{"compound": "YSc3", "space_group": "Pmmn", "method": "DFT (r2SCAN)", "electrons per atom (filled shells, Y 4d)": 2.3, "band centre from the Fermi level (filled shells, Y 4d) [eV]": -1.11, "electrons per atom (filled shells, Sc 3d)": 1.8, "band centre from the Fermi level (filled shells, Sc 3d) [eV]": -0.92}
{"compound": "GaCu2Sc8", "space_group": "No. 12", "method": "DFT (r2SCAN)", "electrons per atom (filled shells, Sc 3d)": 1.9, "band centre from the Fermi level (filled shells, Sc 3d) [eV]": -1.15, "electrons per atom (filled shells, Cu 3d)": 9.7, "band centre from the Fermi level (filled shells, Cu 3d) [eV]": -3.33, "electrons per atom (filled shells, Ga 4s)": 1.3, "band centre from the Fermi level (filled shells, Ga 4s) [eV]": -6.51}
{"compound": "InCuTi", "space_group": "No. 194", "method": "DFT (r2SCAN)", "electrons per atom (filled shells, Ti 3d)": 2.9, "band centre from the Fermi level (filled shells, Ti 3d) [eV]": -1.57, "electrons per atom (filled shells, Cu 3d)": 9.7, "band centre from the Fermi level (filled shells, Cu 3d) [eV]": -3.41, "electrons per atom (filled shells, In 5s)": 1.3, "band centre from the Fermi level (filled shells, In 5s) [eV]": -6.32}
{"compound": "TaCsI6", "space_group": "No. 15", "method": "r2SCAN+rVV10", "electrons per atom (filled shells, Cs 5p)": 6.0, "band centre from the valence band top (filled shells, Cs 5p) [eV]": -7.74, "electrons per atom (filled shells, Ta 5d)": 3.6, "electrons per atom (filled shells, I 5p)": 5.3, "band centre from the valence band top (filled shells, I 5p) [eV]": -1.81}